* Au2Zn2Al (Pmmn): r²SCAN states at the Fermi level per eV per atom of its element (Au 5d) 0.068, states at the Fermi level per eV per atom of its element (Zn 3d) 0.008, states at the Fermi level per eV per atom of its element (Al 3p) 0.45
* Zr10AlSnSb4 (I422, No. 97): r²SCAN resistivity times mean free path along worst axis 50.9 ×10⁻¹⁶ Ω m²
* Sr2VS4 (P21/m, No. 11): r2SCAN+rVV10 elastic constant (C44) 20.2 GPa, elastic constant (C55) 30.0 GPa, elastic constant (C66) 9.2 GPa, elastic constant (C15) -16.6 GPa, elastic constant (C25) -1.3 GPa, elastic constant (C35) 6.9 GPa
* K2BaPu2O7 (I4/mmm, No. 139): r2SCAN+U electrons per atom (filled shells, Pu 5f) 4.7, band centre from the valence band top (filled shells, Pu 5f) -1.77 eV, electrons per atom (filled shells, O 2p) 4.8, band centre from the valence band top (filled shells, O 2p) -2.36 eV
* RuAs3O9 (P-1): r²SCAN electron density of states mass 7.7 m_e, effective density of conduction states at 300 K 5.3e+20 per cm³, distance to the next conduction band of its spin 0.53 eV, distance to the conduction bottom of the other spin 0.03 eV, hole mass 8.6 m_e, hole density of states mass 6.9 m_e
* Y3Pd2Zn3 (P-62m, No. 189): r²SCAN resistivity times mean free path along worst axis 32.1 ×10⁻¹⁶ Ω m²
* C7H12N2O2 (P-1): r2SCAN+rVV10 electrons per atom (filled shells, C 2p) 2.7, band centre from the valence band top (filled shells, C 2p) -4.75 eV, electrons per atom (filled shells, H 1s) 0.7, band centre from the valence band top (filled shells, H 1s) -4.90 eV, electrons per atom (filled shells, O 2p) 4.7, band centre from the valence band top (filled shells, O 2p) -2.65 eV
* Sc3IrSi3 (C2/m, No. 12): r²SCAN volume 17.4 Å³/atom